CaTb3Mn4O12 in Pm, j: 1.0, double counting: fixed, bands: r2scan, kelvin: 600 by r2SCAN+DMFT at 600 K with J = 1 eV and a fixed double counting (remark: 4f levels left out) => magnetic-ion contribution to the states at the poorer edge of the DMFT gap (0 if there is no gap or a wide band sets it) 0.00 %
cubic quadruple perovskite NdMn$_{7}$O$_{12}$ by PBEsol+DMFT at 600 K (remark: 4f levels left out; 4f moments left out) => magnetic-ion contribution to the states at the poorer edge of the DMFT gap (0 if there is no gap or a wide band sets it) 0.00 %, site-averaged persistent magnetic moment μ_Mn in DMFT 3.88 μ_B
Cr3P in I-4, u: 4.5, j: 0.35, double counting: fixed, bands: r2scan, kelvin: 600 by r2SCAN+DMFT at 600 K with U = 4.5 eV, J = 0.35 eV and a fixed double counting => magnetic-ion contribution to the states at the poorer edge of the DMFT gap (0 if there is no gap or a wide band sets it) 0.00 %
MoMn2B4 in Immm by r2SCAN+DMFT at 600 K with a fixed double counting => magnetic-ion contribution to the states at the poorer edge of the DMFT gap (0 if there is no gap or a wide band sets it) 0.00 %